Simulation summary

1. zinc-blende GaAs (F-43m), As on Ga's site next to interstitial H, charge 0, spin 1/2, about C3v symmetry, nucleus: As with 3 Ga at 2.43 Å, 4.06 Å from the atom with the most spin: HSE06 (remark: this charge is never the stable one) Voronoi spin population of the atom 0.068 electrons, PAW-sphere s spin population of the atom 0.005 electrons, local p-channel spin population (PAW-sphere projection) 0.029 electrons
2. gaseous ZnMe(OCH2CF3), name: methyl(2,2,2-trifluoroethoxo)zinc: G0W0@ωB97X-D3(BJ)//ωB97X-D3(BJ) (remark: not checked against measurements) negative of the energy of occupied level 20 relative to vacuum, counted from the highest, degenerate levels grouped 30.6 eV, negative of the energy of occupied level 21 relative to vacuum, counted from the highest, degenerate levels grouped 38.3 eV, negative of the energy of occupied level 22 relative to vacuum, counted from the highest, degenerate levels grouped 40.9 eV
3. perovskite cell of 8 CaTiO₃ units with co-substitution of 1 Ca by Sr and 1 Ti by Zr, single stress-free SQS, space group P1, pseudocubic axes a ≤ b ≤ c, single-domain response at 0 K and constant strain: r2SCAN+rVV10 with PBEsol's Born charges and ε∞ (remark: this method missed its lab check; the perovskite cell's tilts and polarity may come from its cation order; the cell is polar, so this may be a frozen ferroelectric's response; r2SCAN+rVV10 overestimates undoped CaTiO3's permittivity) avg. static dielectric constant κ 150, a-axis static dielectric constant 187, total (electronic + ionic) dielectric constant along b 163, static εr along c 98.9
4. an O vacancy near the interface of amorphous SiO2 on β-Ga2O3(-201), 2.9 Å into the β-Ga2O3 from interface 1, at a site bonded to 4 Ga: HSE06 (remark: one site in one model; a metastable level; not converged with the cell's size; this method missed its lab check) (+2/+1) charge-state transition level above the valence-band edge of β-Ga₂O₃ 3.48 eV, transition level below conduction band of β-Ga2O3 (+2/+1) 0.71 eV, (+2/+1) charge transition level above the VBM of amorphous SiO₂ 4.32 eV, thermodynamic transition level (+2/+1), energy below the conduction band minimum of amorphous SiO₂ 3.15 eV, (-1/-2) charge-state transition level above the valence-band edge of β-Ga₂O₃ 3.20 eV, transition level below conduction band of β-Ga2O3 (-1/-2) 0.99 eV
5. C (Fd-3m), B on C's site next to Si on C's site, charge +1: r²SCAN (remark: such values missed their lab check; one k-point can split like atoms by about 0.3 eV) C 1s ΔBE (initial state, defective minus perfect crystal, 3-atom average at 1.8 Å from the defect center) 0.64 eV, C 1s ΔBE (initial state, defective minus perfect crystal, 3-atom average at 2.2 Å from the defect center) -0.24 eV, C 1s ΔBE (initial state, defective minus perfect crystal, 2-atom average at 2.8 Å from the defect center) 0.73 eV, C 1s ΔBE (initial state, defective minus perfect crystal, 3-atom average at 3.0 Å from the defect center) 1.35 eV, C 1s ΔBE (initial state, defective minus perfect crystal, 6-atom average at 3.4 Å from the defect center) 0.89 eV
6. aqueous Si(OH)₂F-OSiH₃ + HF₂⁻ reaction (Si–O cleavage, SiO₂ cluster model), associative path, 1 extra explicit water, 1 M etchant: DLPNO-CCSD(T)/CBS//B3LYP-D4 plus ωB97M-V/SMD solvation (remark: this method missed its lab check; the change with temperature is unreliable; with so few waters the barrier may be far off) log10(k_Eyring/s⁻¹) per bond at 80 °C with 1 mol/L etchant 6.4
7. reaction Ru(CH2CHCH2)2(cod)* → Ru(cyclo[CCH2CH2CHCHCH2CH2CH])(CH2CHCH2)2* + H* on Ru(0001) precovered with 7.5 CO per nm², 1.59 nm² cell, cod: 1,5-cyclooctadiene: harmonic transition-state theory on r2SCAN+rVV10//rev-vdW-DF2 (remark: the same calculation in rev-vdW-DF2 missed its lab check on clean surfaces' barriers; the barrier may be too high, as the path starts above the reactants' lowest state; may be too fast, as any rise to the separated fragments isn't counted) log10 of the forward rate coefficient in s⁻¹ at 200 °C -2.8, log10 of the forward rate coefficient in s⁻¹ at 300 °C -0.1, log10 of the forward rate coefficient in s⁻¹ at 400 °C 1.9
8. HF₂⁻-induced cleavage of the Si-C bond of SiF₃-CF₃ in water (cluster model of an as-deposited or plasma-treated low-k film), extra explicit waters: 3, etchant: 1 M, mechanism: associative: ωB97M-V/SMD//B3LYP-D4 (remark: this method missed its lab check) ΔG(INT1, adduct) at 25 °C relative to separated reactants -74.2 kJ/mol, ΔG(isolated reactants → TS2) at 25 °C (Si-F formation and 2 H transfers in TS2) -66.3 kJ/mol, relative free energy at 25 °C of the adduct formed as the second intermediate, with the sum of the isolated reactants set to zero -102.4 kJ/mol, Gibbs energy of the third transition state relative to the separated reactants (Si-C breaks and 2 H transfers, 25 °C) 4.1 kJ/mol, G(product complex) − G(separated reactants) at 25 °C -208.2 kJ/mol
9. fluorinated (1̄11) surface of monoclinic ZrO₂ with 18.0 F atoms per nm², reaction Zr(NMe3)* + 4 F* → Zr vacancy + ZrF4(NMe3)(g) at a top Zr atom (originally bonded to 6 F; already out on the surface, 6.4 Å from its lattice site), restructured surface, 1.33 nm² supercell: ωB97M-V//r2SCAN+rVV10 (remark: not checked against measurements; the surface has many rebuilt forms, and lower ones may exist; the surface is metastable, as it has a lower form) E_des(etch product) 3.25 eV
10. tetragonal (P42/nmc) Hf0.5Zr0.5O2 with Zn on 3.12% of the cation sites and compensating vacancies on 1.56% of the O sites, clamped to the polar phase's (001) plane at -2% biaxial strain, in its own lowest orientation, one quasi-random Zr16Hf15ZnO63 cell: PBEsol (remark: the same calculation in r2SCAN+rVV10 missed its lab check) energy relative to the polar orthorhombic Pca2_1 film 24.6 meV per formula unit
11. silicon, substitutional Rh atom (Rh_Si), neutral charge state with 1 unpaired electron: HSE06 (partly with r2SCAN force constants) + T-matrix and Boltzmann transport (remark: the same calculation in r2SCAN missed its lab check; leaves out scattering by the defect's spin or reorientation; rough, as its electronic state depends on the k-points) number density of defects degrading the 300 K lattice thermal conductivity by 10% 6.3e+17 cm^-3, number density of defects degrading the 300 K lattice thermal conductivity by 50% 1.9e+19 cm^-3
12. amorphous oxide of In and Zn in the atomic ratio 1:2, O atom (bonded to 1 In and 3 Zn; 3.65 Å from the defect) at interstitial H (charge +1; as a hydroxyl; nearest metals Zn at 2.5 Å, Zn at 2.5 Å, Zn at 2.7 Å, Zn at 2.7 Å and In at 2.8 Å): r²SCAN (remark: not checked against measurements; a learned potential made the glass; without the cell's charged background, about 0.2 eV higher per unit of positive charge; with the core hole its sign may differ) initial-state contribution to the O 1s binding energy shift from the average over O atoms in the defect-free film -0.23 eV, initial-state oxygen 1s core-electron binding energy minus that of the same atom without the defect 0.03 eV